DFT results

Calculations on PdNi₆Co (#123) with r2SCAN yield an average Bader charge of Co of 0.24 e, an average Bader charge of Ni of 0.03 e and an average Bader charge of Pd of -0.39 e.